{"compound": "Al4InP2As3", "space_group": "Imm2", "system": "(100) surface plane, 6.0 Å film", "method": "MS2", "remark": "doubtful: it includes the strain energy of another functional's geometry", "surface energy per unit area [J m⁻²]": 0.91}
{"compound": "Mo4WNb", "space_group": "Cmm2", "system": "(100) surface plane, 4.7 Å film", "method": "PET-MAD-S 1.6 (machine-learned potential)", "surface energy per unit area [J m⁻²]": 3.43}
{"compound": "Sc3TiIr4", "space_group": "P4/mmm", "system": "(110) surface, 6.6 Å film", "method": "BLYP", "remark": "doubtful: it includes the strain energy of another functional's geometry", "surface energy per unit area [J m⁻²]": 1.47}
{"compound": "PdAgS4", "space_group": "P2/c", "system": "(010) surface, 11.6 Å film", "method": "vdW-DF-cx", "remark": "doubtful: it includes the strain energy of another functional's geometry", "surface energy per unit area [J m⁻²]": 0.45}
{"compound": "Sr2YSbO6", "space_group": "P21/c", "system": "(010) surface, 8.8 Å film", "method": "SG4", "remark": "doubtful: it includes the strain energy of another functional's geometry", "surface energy per unit area [J m⁻²]": 1.24}
{"compound": "AlAu", "space_group": "P4/nmm", "system": "(001) surface plane, 10.5 Å film", "method": "GGA-PBEsol", "surface energy per unit area [J m⁻²]": 1.05}
{"compound": "InY2N", "space_group": "Cmcm", "system": "(001) surface plane, 4.8 Å film", "method": "HSEsol", "remark": "doubtful: it includes the strain energy of another functional's geometry", "surface energy per unit area [J m⁻²]": 1.10}
{"compound": "ZnPd4Sc2Y", "space_group": "R-3m", "system": "(11-20) surface plane, 4.6 Å film", "method": "PET-OMAD-S (machine-learned potential)", "surface energy per unit area [J m⁻²]": 1.12}